{"formula": "GaIr₄Ta₂Sr₂", "sg": "C2/m, no. 12", "xc": "LDA (VWN)", "mean density of states in a window of roughly ±0.2 eV centred on EF [states/eV per atom]": 0.510}